Computed values

According to HSE06, platinum in an interstitial position in beta-Si3N4 (P63/m, no. 176) (overall spin moment 0 μB when the defect charge is +2, 1 μB when it is +1) (remark: the spin is unsure; a lower electronic state was found; such values missed their lab check) has a spectral width of the emission at T = 0 K (e⁻ capture, initial q = +2) of 0.64 eV.
At the HISS level, a rhenium-for-hafnium substitution in baddeleyite-type HfO2 (overall spin moment 3 μB when the defect charge is 0, 2 μB when it is -1) (remark: the host also self-traps holes; such values missed their lab check) shows a full width at half maximum of the emission band at 0 K for hole capture at charge -1 of 0.55 eV.
At the r2SCAN level, rhodium in an interstitial position in 4H-SiC (overall spin moment 1 μB when the defect charge is +2, 2 μB when it is +1) (remark: the spin is unsure; such values missed their lab check) shows a spectral width of the emission at T = 0 K (e⁻ capture, initial q = +2) of 0.34 eV.
At the r2SCAN level, hydrogen in an interstitial position paired with germanium on a lattice site in c-Si (overall spin moment 0 μB when the defect charge is +1, 1 μB when it is 0) (remark: one charge is never the lowest (negative U); such values missed their lab check) shows a spectral width of the emission at T = 0 K (e⁻ capture, initial q = +1) of 0.07 eV and a full width at half maximum of the emission band at 0 K for hole capture at charge 0 of 0.07 eV.